BLYP predicts that Mg2CoZn3 (R-3m) has an electronic density of states near the Fermi level (within about 0.4 eV) of 0.463 states/eV per atom.
vdW-DF3-opt2 predicts that VPdPt (Pmmm) (1 + 1 superlattice) has an electronic density of states near the Fermi level (within about 0.4 eV) of 0.789 states/eV per atom.
r²SCAN gives ScInTe2 (P-6m2, #187) (4 + 4 superlattice) an electronic density of states near the Fermi level (within about 0.4 eV) of 0.381 states/eV per atom.
rSCAN gives AlYAg2 (Fm-3m, #225) an electronic density of states near the Fermi level (within about 0.4 eV) of 0.376 states/eV per atom.